Ga1 K2 Na1 P2 (C2/c, monoclinic), neutral Ga-on-P antisite (Ga$_{\mathrm{P}}$), supercell of 24 atoms | PBE | computed largest eigenvalue gap in the neighborhood of the Fermi level 0.597 eV | computed E$_{gap}$ (HOMO-LUMO) 0.211 eV
MoSe2, P substituting for Se in a sheet, 12.5% P | PBEsol (remark: doubtful) | vacuum work function 5.47 eV